DFT results

At the PBE, for the best-conducting or the mean polarisation level, YAl4B in P6/mmm (wavelength: 250, thickness: 10) shows an energy of the lowest-lying plasmon mode for the most conducting or the mean polarization of 15.10 eV.
According to r²SCAN, for the best-conducting or the mean polarisation, BNNb2 in Cmcm (remark: above a zero of ε1 at 2.03 eV that is too damped to count) has an energy of the lowest-lying plasmon mode for the most conducting or the mean polarization of 23.61 eV.
According to r²SCAN+rVV10, for the best-conducting or the mean polarisation, Ac2Se3SnTe4 in Cmcm (remark: above a zero of ε1 at 3.42 eV that is too damped to count) has an energy of the lowest-lying plasmon mode for the most conducting or the mean polarization of 13.85 eV.
According to r²SCAN, for the best-conducting or the mean polarisation, ZrRuSi in P-62m (remark: above a zero of ε1 at 1.47 eV that is too damped to count) has an energy of the lowest-lying plasmon mode for the most conducting or the mean polarization of 20.11 eV.